DFT results

With r²SCAN, we obtain for V_O defect in the interface region of a-Al₂O₃ on a-InGaZnO₄ (1.2 Å into the amorphous Al2O3 from interface 1, total charge +2, reaction: H in the O vacancy + H on a nearby anion → the vacancy + H2) (remark: one path at one site in one model; may include a change elsewhere in the stack; only H's modes are counted, with one too many at the saddle; not checked against measurements) a zero-point correction to the forward barrier (with hydrogen) of -0.112 eV, a zero-point correction to the forward barrier (with deuterium) of -0.079 eV, a zero-point correction to the reverse barrier (with hydrogen) of 0.011 eV, a zero-point correction to the reverse barrier (with deuterium) of 0.008 eV, a zero-point correction to the reaction energy (with hydrogen) of -0.123 eV and a zero-point correction to the reaction energy (with deuterium) of -0.087 eV.
Calculations on water-induced Ga–O bond scission in aqueous Ga(OH)F(H₂O)-OGa(OH)₂(H₂O) (a molecular model of Ga₂O₃) (pure-water hydrolysis, 3 explicit water molecules added) with LC-ωPBE-D3(BJ)/SMD//B3LYP-D4 (remark: this method missed its lab check; the metal has fewer neighbors than in many solids, so may react far more easily than its film; the metal may hold too few waters; ωB97M-V's barriers on metals are below measured ones; forms with a further bridge, which can be much lower, were left out) yield a Gibbs energy barrier at 25 °C (largest rise from the reactants or any minimum reached first) of 30.5 kJ/mol and a log10 of the Eyring rate per bond in s⁻¹ (25 °C, in pure water) of 7.4.
With DD-RSH-CAM, we obtain for interstitial ruthenium (Ruᵢ) in B-ditantalum pentoxide (remark: a lower state may be missing; a further charge may be stable; the carriers may be the host's own; a charge may not be stable; this method missed its lab check) a highest stable charge of 6 e.
Calculations on scission of surface-bound CH₂C into surface-bound CH₂ and a carbon adatom on the Al termination of RuAl(100) with RPBE//rev-vdW-DF2 yield an activation barrier from the adsorbed reactant of 1.61 eV.
Calculations on the band of the O-C stretch of C bonded to Mo and O (the higher in wavenumber of 2 such; one mode per cell) at the reacting site after the step Mo(CO)6 → Mo(CO)5* + CO on OH-covered monoclinic HfO₂(1̄11) (2.3 terminal OH nm⁻², 2.3 bridging OH nm⁻²) (1.3 nm² surface cell) with PBEsol (remark: such values missed their lab check in r2SCAN+rVV10; the product may have lower forms) yield a harmonic wavenumber of 1901 cm-1.
Calculations on the reaction O-H* + Hf(NMe2)4 → O-Hf(NMe2)3* + HNMe2 (first ligand exchange) on 4H-SiC(0001), with one OH on each top Si atom (0.98 nm² supercell) with r2SCAN+rVV10 (remark: on the hexagonally stacked one of this polytype's two terraces; other bonds change too) yield a zero-point correction to the reaction energy (from the separated reactants to the separated products) of 0.04 eV.
With PW6B95-D3(BJ)//ωB97X-D3(BJ), we obtain for the pre-reactive complex in the gas-phase reaction of WCl₅ with (CH₃)₂NNH₂ forming W(CH₃N(CH₃)NH)Cl₄ and HCl (spin-1/2 state) (remark: not checked against measurements; strong spin-orbit coupling is left out) an enthalpy at 298 K relative to the separated reactants of -114.9 kJ/mol.
Calculations on a C atom (in CH3; bonded to 3 H, and to Ge of the surface) of reacted AlMe2Cl (split into CH3AlCl (on Ge) and CH3 (on Ge)) on bare Ge(100), with buckled dimers (p(2×2)) (coverage 0.78 per nm²) with PBEsol ΔSCF on r2SCAN+rVV10 geometries (remark: not checked against measurements; other products may be lower) yield a core-level C 1s binding-energy shift (relative to C bonded to 3 H and Al in gaseous AlMe2Cl) of -1.56 eV.
Calculations on the reaction HF* → F* + H* on Mo/Si-terminated tetragonal MoSi2(110) with harmonic transition-state theory on rev-vdW-DF2 (remark: this method missed its lab check on barriers) yield a log10 of the forward rate constant in s⁻¹ (200 °C) of 9.6, a log10 of the forward rate constant in s⁻¹ (300 °C) of 10.0, a log10 of the forward rate constant in s⁻¹ (400 °C) of 10.3, a log10 of the backward rate constant in s⁻¹ (300 °C, per site at unit coverages) of 1.5 and a log10 of the reaction probability per collision from the gas (300 °C) of -1.5.
With r2SCAN+rVV10 on rescaled rev-vdW-DF2 geometries, we obtain for Ni_Si in ScSi(010) (Sc-terminated, site depth 2.1 Å) (axes c < a < b) (remark: the same calculation in rev-vdW-DF2 missed its lab check on pure metals; reference state: run without spin, though it may be magnetic) a segregation energy (from the like site 5.4 Å deep, negative if this site is favored) of -0.27 eV.
Calculations on the band of the O-H stretch of hydrogen-bonded OH bonded to Si (one mode per cell) at the reacting site before the step O-H* + O-HfCl3* → (O)2HfCl2* + HCl (earlier: HfCl4 binds at O-H and loses Cl as HCl) on OH-terminated amorphous SiO₂ (4.1 OH nm⁻²) (1.5 nm² surface cell) with rev-vdW-DF2 (remark: not checked against measurements; one small patch, and a learned potential made the glass) yield an infrared intensity (per cell, field normal to the surface) of 21 km/mol.
Calculations on a random O atom in amorphous InGaZnO₄ (a-InGaZnO₄) (in the absence of defects) with LAK with a full core hole on r2SCAN geometries (remark: such values missed their lab check; a learned potential made the glass) yield an onset of the O K-edge absorption (where the cross-section reaches 0.25 Mb, with 1 eV broadening, calibrated to ZnO's measured peak, mean over the 7 sites where it's bonded to 1 In, 1 Ga and 2 Zn) of 532.21 eV, a centroid of the O K-edge absorption (over 528 to 548 eV, with 1 eV broadening, calibrated to ZnO's measured peak, mean over 64 sites) of 538.53 eV, a centroid of the O K-edge absorption (over 528 to 548 eV, with 1 eV broadening, calibrated to ZnO's measured peak, lowest of 64 sites) of 537.96 eV, a centroid of the O K-edge absorption (over 528 to 548 eV, with 1 eV broadening, calibrated to ZnO's measured peak, highest of 64 sites) of 539.25 eV, a scatter (1σ) of the centroid of the O K-edge absorption (over 64 sites) of 0.28 eV and a centroid of the O K-edge absorption (over 528 to 548 eV, with 1 eV broadening, calibrated to ZnO's measured peak, mean over the 5 sites where it's bonded to 2 Ga and 1 Zn) of 538.64 eV.
With r2SCAN-D4//PBE0-D3(BJ), we obtain for the gas-phase reaction Mo(NtBu)2(StBu)2 + SiH4 → Mo(NtBu)2H(StBu) + SiH3(StBu) (remark: not checked against measurements) a reaction enthalpy at 298 K of 66.9 kJ/mol.
With r2SCAN+rVV10, we obtain for an unsupported (101) nanosheet comprising 8 cationic layers of orthorhombic Pca21-Hf₀.₅Zr₀.₅O₂ (P ∥ c, alternating Hf/Zr planes, 4 H₂O(ads)/37 Å² on each face) (remark: not checked against measurements; it may have no barrier to the lower form; only metastable) a change from the bulk in the spacing between cation layers 1 and 2 (counted from the polarization's positive face) of -6.3 %, a change from the bulk in the spacing between cation layers 2 and 3 (counted from the polarization's positive face) of 2.1 %, a change from the bulk in the spacing between cation layers 3 and 4 (counted from the polarization's positive face) of 1.6 %, a change from the bulk in the spacing between cation layers 4 and 5 (counted from the polarization's positive face) of 0.7 %, a change from the bulk in the spacing between cation layers 5 and 6 (counted from the polarization's positive face) of 1.2 % and a change from the bulk in the spacing between cation layers 6 and 7 (counted from the polarization's positive face) of 1.0 %.
Calculations on an In atom (bonded to 5 O at 2.09 to 2.25 Å) in amorphous oxide of In and Ga in the atomic ratio 3:1 (undefected host, quenched structure no. 1) with LAK on r2SCAN geometries (remark: such values missed their lab check, which had only other elements; a learned potential made the glass) yield a quadrupole coupling C_Q of ¹¹⁵In of 172 MHz.
Calculations on a free-standing (001) film of 8 cation layers cut from polar orthorhombic (Pca21) ZrO2 (polar axis c, in-plane lattice relaxed, with areas as cut, bare, faces named by its polarization as cut) with r2SCAN+rVV10 (remark: not checked against measurements) yield an energy of the crystal that it was cut from relative to the bulk monoclinic (P21/c) phase of 34.8 meV per cation.
With r2SCAN with HSE06 band edges, we obtain for interstitial palladium (Pdᵢ) in aluminium nitride (remark: a lower state may be missing) a zero phonon line (electron capture at charge +1) of 3.68 eV, a relaxation energy (electron capture at charge +1) of 0.78 eV, a mean phonon energy (electron capture at charge +1) of 73 meV, a lower bound on the Huang Rhys factor (electron capture at charge +1) of 10.7, a classical barrier to nonradiative capture (electron capture at charge +1) of 2.67 eV and an emission width at 300 K (electron capture at charge +1) of 0.60 eV.
With LDA on PBEsol geometries, we obtain for a random distribution of W on the Ta sublattice of tantalum(IV) carbide in Fm3̄m (concentration 24% on the tantalum sublattice, 12.0 per 100 sites overall) a density of states at the Fermi level of 0.31 states/(eV atom).
Calculations on aqueous Si–N bond hydrolysis in the silicon nitride model cluster Si(OH)₃-NH₂ with assistance from H₂PO₄⁻ (3 additional explicit H₂O, etchant at 1 mol L⁻¹, associative reaction path) with LC-ωPBE-D3(BJ)/SMD//B3LYP-D4 (remark: this method missed its lab check; ωB97M-V's Si-N barriers are far below those from measured etch rates) yield a Gibbs energy barrier at 25 °C (largest rise from the reactants or any minimum reached first) of 20.0 kJ/mol and a log10 of the Eyring rate per bond in s⁻¹ (25 °C, 1 mol/L of etchant) of 9.3.
With HSE06 on r2SCAN geometries, we obtain for an In atom (bonded to 5 O; 3.89 Å from the defect) at an O vacancy (charge 0; the missing O was bonded to 3 In; nearest metals In at 1.5 Å, In at 1.9 Å, In at 2.9 Å, In at 3.5 Å and In at 3.7 Å) in non-crystalline In–Ga–Zn oxide with [In]:[Ga]:[Zn] = 4:1:1 (remark: such values missed their lab check, which had only other elements; a learned potential made the glass; the structure isn't a minimum in HSE06) a quadrupole coupling C_Q of ¹¹⁵In of -269 MHz.
Calculations on the gas-phase dissociative ionization e⁻ + W(NMe2) → W⁺ + NMe2 + 2 e⁻ with r2SCAN-D4//ωB97X-D3(BJ) (remark: not checked against measurements) yield a thermochemical threshold energy at 0 K of 10.93 eV.
Calculations on the reaction Mg(hfac)* + Hhfac(g) → Mg(hfac)2* + H* (on O) at a top Mg atom (originally bonded to 5 O) on MgO(100) at zero adsorbate coverage (1.41 nm² supercell) with r2SCAN+rVV10 (remark: not checked against measurements; a state may be metastable; crowded by its periodic images) yield a reaction energy of the ligand's uptake of -1.35 eV.
With r²SCAN, we obtain for the slip-type basal fault I2 on (0001) in a random hcp Ru₀.₅Re₀.₅ alloy (segregation-free) (remark: rough) an expansion normal to the fault of 0.06 Å.
With PBEsol ΔSCF on r2SCAN+rVV10 geometries, we obtain for a C atom (in C2H6Si; bonded to 3 H and Si, and to Mo of the surface) of the adsorbed product of the step SiMe3* → SiMe2* + Me* (earlier: SiMe3(NMe2) dissociates at its bond to NMe2) on clean Mo(110) surface (adsorbed at a surface density of 0.89 × 10¹⁴ per cm²) (remark: its lab check passed, but had no case like this; the product may have lower forms) a core-level C 1s binding energy (from the Fermi level, calibrated to one measured line) of 284.03 eV.
Calculations on the N-for-O substitution in amorphous Ga-Zn oxide with 1 Ga to every 2 Zn (EF = EC, relative to ½N₂ and ½O₂, O site with Zn neighbors at 1.95, 1.97, 2.00 and 2.02 Å in the pristine host) with HSE06 (relaxed in HSE06) (remark: a learned potential made the glass; not checked against measurements, and a related check on crystals missed; one site in one model) yield a formation energy (charge +1) of 5.76 eV, a formation energy (charge 0) of 4.41 eV and a formation energy (charge -1) of 3.71 eV.
Calculations on tricarbonyl(trimethylenemethane)ruthenium adsorbed on a full inhibitor layer of (dimethylamino)trimethylsilane (bound by SiMe3(NMe2) → SiC5H14N* + ½ H2; 1.8 per nm²), less one molecule per cell, on clean Pt(111) surface (surface cell area 1.67 nm²) with r2SCAN+rVV10 (remark: not checked against measurements) yield a molecular adsorption energy (negative if bound) of -4.08 eV.
Calculations on silicon oxidation by aqueous H₂O₂ in the cluster approximation (Si-Si bond of SiH₂(OH)-SiH(SiH₃)₂) (3 extra explicit H2O, [etchant] = 1 M, multistep oxidation pathway) with LC-ωPBE-D3(BJ)/SMD//B3LYP-D4 (remark: this method missed its lab check) yield a Gibbs energy of the reactant complex relative to the separated reactants (25 °C) of 26.2 kJ/mol, a Gibbs energy of the first intermediate relative to the separated reactants (adduct, 25 °C) of 73.8 kJ/mol, a Gibbs energy of the second transition state relative to the separated reactants (2 H transfers, 25 °C) of 72.8 kJ/mol, a Gibbs energy of the second intermediate relative to the separated reactants (adduct, 25 °C) of 42.9 kJ/mol, a Gibbs energy of the third transition state relative to the separated reactants (Si-O forms, Si-Si breaks, O-O breaks and H transfer, 25 °C) of 113.2 kJ/mol and a Gibbs energy of the product complex relative to the separated reactants (25 °C) of -484.8 kJ/mol.
With LAK on r2SCAN geometries, we obtain for an O atom (neighbours Ga at 1.82 Å (which has 3 O), Ga at 2.10 Å (5 O), In at 2.30 Å (5 O), In at 2.35 Å (6 O); 3.01 Å from the defect) at an O vacancy (charge +1; the missing O was bonded to 1 In and 2 Ga; nearest metals Ga at 1.8 Å, In at 2.1 Å, Ga at 2.6 Å, Ga at 3.4 Å and Ga at 3.7 Å) in amorphous In-Ga-Zn oxide (In:Ga:Zn = 2:3:1) (remark: not checked against measurements; a learned potential made the glass; this form is never the stable one in HSE06) an isotropic ¹⁷O hyperfine coupling of -41.6 MHz, a principal ¹⁷O hyperfine value (smallest in size) of -30.9 MHz, a principal ¹⁷O hyperfine value (middle in size) of -31.7 MHz and a principal ¹⁷O hyperfine value (largest in size) of -62.3 MHz.
With r²SCAN, we obtain for an O atom (of a hydroxyl; neighbours In at 2.14 Å (which has 5 O), In at 2.25 Å (6 O); H at 0.989 Å; 0.99 Å from the defect) at interstitial H (charge +1; as a hydroxyl; nearest metals In at 2.7 Å, In at 2.7 Å, In at 2.8 Å, In at 3.1 Å and In at 3.3 Å) in amorphous In₂O₃ (a-In₂O₃) (remark: not checked against measurements; a learned potential made the glass; includes a lasting rearrangement of the glass; without the cell's charged background, about 0.2 eV higher per unit of positive charge; with the core hole its sign may differ) an initial-state O 1s binding-energy shift (relative to its element's mean in the defect-free film) of 0.55 eV and an initial-state O 1s binding-energy shift (relative to the same atom without the defect) of 0.71 eV.
With optB86b-vdW, we obtain for a stack of two antiparallel HfS₂ monolayers slipping from the AbC AcB to the AbC BaC stacking sequence (-2% equibiaxial strain, bottom-up stacking notation, uppercase anions) (remark: not checked against measurements) a lattice constant (fixed at the lone layer's with this strain) of 3.540 Å, a change in the electrostatic potential step (vacuum above minus below) of -129.9 mV, a switchable 2D polarization (half the magnitude of the change in the vertical dipole per area) of 0.575 pC/m, a 2D elastic constant C11 of one layer of 95.0 N/m and a 2D elastic constant C12 of one layer of 19.9 N/m.
With ωB97M-V without VV10//ωB97X-D3(BJ), we obtain for gaseous RuBr2(CO)3 (name: dibromotricarbonylruthenium) (remark: not checked against measurements) a mean static electronic polarizability of 18.9 Å³.
Calculations on the reaction HfCl4 → HfCl3* + Cl* at a full inhibitor layer of butylphosphonic acid (bound by BuPO3H2 → PC4H10O3* + ½ H2; 5.4 per nm²) on clean Cu(111) surface (surface cell area 1.48 nm²) with rev-vdW-DF2//r2SCAN+rVV10 (remark: not checked against measurements; the inhibitors move aside, over an unknown barrier; the top may be a constrained point on the way into the layer) yield a transition-state energy (relative to the separated reactants) of 3.13 eV and a shift of the transition-state energy by the inhibitor (inhibited less uninhibited surface, each at its best site) of 3.77 eV.